DFT results

ThIr2H2 (P6/mmm), (10-10) surface; r2SCAN+rVV10; surface formation energy: 2.30 J/m²
monoclinic ThP₂(011) slab (#11); r2SCAN+rVV10; electron work function: 2.96 eV
orthorhombic BiMg₂VO₆ (#63); HSE06; calculated minimum direct band gap: 4.69 eV
4-fold vacancy next to a single Sn atom in polar HfO₂ (Δμ(O) = −2 eV); VASP (HSE06 single points, Freysoldt); first-electron trap depth: 2.94 eV; optical depth of the first trapped electron: 4.56 eV; U value of the defect: -0.443 eV
GaP with 26% GaAs, doped with 10^17.18 cm⁻³ Be, grown at 900 °C with anion share 0.15; HSE (33% exact exchange) defect energies in mass action; common logarithm of the number of holes per cubic centimeter: 17.15; dopant chemical potential relative to saturation: -0.833 eV
chalcopyrite CuAlSe2 (I-42d); HSE06+D3; calculated minimum direct band gap: 2.48 eV; crystallographic density Dx: 4.92 g/cm3; energy relative to the most stable decomposition products: -50 meV atom⁻¹; vs experimental value: band gap = 2.7 eV, density = 4.7 g/cm³ (chalcopyrite)
LaTeI (Pmmn); HSE06; calculated minimum direct band gap: 2.56 eV
cubic ThBi(110) slab (#221); r2SCAN; electron work function: 3.58 eV